Simulation summary

crystal	case	method	remark	core-level N 1s binding-energy shift (relative to N bonded to 2 C and Hf in gaseous HfCp(NMe2)3, a mean over 3 such atoms) [eV]
α-cristobalite SiO2(101) with 4.9 single silanols per nm²	N atom (in C10H18HfNO; bonded to 2 C and Hf) of the adsorbed product of the step O-Hf(C5H5)(NMe2)2* + iPrOH → O-Hf(C5H5)(NMe2)(OiPr)* + HNMe2 (earlier: HfCp(NMe2)3 binds at O-H and loses NMe2 as HNMe2), coverage 0.61 per nm²	PBEsol ΔSCF on r2SCAN+rVV10 geometries	not checked against measurements; the product may have lower forms	0.26